{"formula": "aluminum nitride (AlN)", "case": "B-vacancy pair (B(Al)–V(Al)), charge -1, spin 1, about C1 symmetry, nucleus: Al with 4 N at 1.87 to 1.93 Å, 4.72 Å from the atom with the most spin", "xc": "DD-PBE0 on HSE06 geometries", "remark": "the isotropic part lacks core polarization", "isotropic ²⁷Al HFCC [MHz]": -13.5, "axial part b of the aluminum-27 hyperfine interaction (A∥ = A_iso + 2b) [MHz]": 0.49}
{"formula": "alpha-alumina", "sg": "No. 167", "case": "N-Zr pair (N(O)–Zr(Al)), charge -1, spin 1/2, about C1 symmetry, nucleus: Al with 6 O at 1.81 to 1.99 Å, 3.58 Å from the atom with the most spin", "xc": "DFT-HSE06", "remark": "the isotropic part lacks core polarization", "isotropic ²⁷Al HFCC [MHz]": 15.1, "axial part b of the aluminum-27 hyperfine interaction (A∥ = A_iso + 2b) [MHz]": 0.77}